r²SCAN+rVV10 with HSE06 band edges gives a tetragonal AlInP$_{2}$ (112) [zincblende (110)]/tetragonal AgInS$_{2}$ (110) junction, fit 2 (remark: not checked against measurements) a valence band discontinuity ΔE$_{v}$ (positive if higher in AlInP$_{2}$) of 0.26 eV and a conduction band discontinuity ΔE$_{c}$ (positive if higher in AlInP$_{2}$) of 0.99 eV.

r²SCAN with HSE06 band edges gives a Ni$_{3}$B/Si (100) Schottky junction (remark: this method failed its lab check) an n-SBH of 0.53 eV and a p-SBH of 0.58 eV.

r2SCAN predicts that a LuTa gate electrode on a-HfSiO$_{4}$ (remark: a learned potential made the glass) has a Φ$_{m}$ of the separated electrode of 2.897 eV and a work of adhesion W$_{ad}$ for rigid separation of 2.551 J/m².

r²SCAN+rVV10 predicts that P213 CoSi(100) on P4/nmm SrTiN2(001) (remark: this method failed a lab check: work of separation) has a W$_{sep}$ of 1.18 J/m².

r²SCAN+rVV10 with HSE06 band edges predicts that a film of fcc Cu (100) on tetragonal PbTiO$_{3}$ (100) (remark: this method failed a lab check: a barrier's change between two metals on one substrate) has an n-SBH of 0.42 eV and a p-SBH of 2.44 eV.

r²SCAN with HSE06 band edges predicts that Zn3Ta on amorphous HfO2 (remark: a learned potential made the glass; doubtful) has a p-SBH of 4.082 eV.

HSE06+SOC gives the Al0.9375In0.0625P–Al0.75In0.25P heterointerface on a (001) Al0.75In0.25P substrate a conduction band discontinuity ΔE$_{c}$ (positive if higher in Al0.75In0.25P) of 0.168 eV, a valence band discontinuity ΔE$_{v}$ (positive if higher in Al0.9375In0.0625P) of -0.055 eV, a calculated energy gap of Al0.9375In0.0625P of 2.082 eV and a calculated energy gap of Al0.75In0.25P of 2.195 eV.

r2SCAN predicts that a crystalline Nb gate electrode on a-Al$_{2}$O$_{3}$, interfacial oxygen 4.5 nm⁻² (remark: a learned potential made the glass) has a Φ$_{m}$ of the separated electrode of 4.659 eV and a work of adhesion W$_{ad}$ for rigid separation of 2.255 J/m².